DFT results

Task: estimate the PBEsol result for neutral hydrogen in an interstitial position in V₅GaB₂ (I4/mcm) (32-atom cell, from the pure elements).
Answer: E_f -1.1 eV

Task: estimate the HSE06 result for a neutral H interstitial in USiS (P4/nmm) (24-atom cell, from the pure elements) (remark: doubtful: it includes the strain energy of another functional's geometry).
Answer: E_f 0.1 eV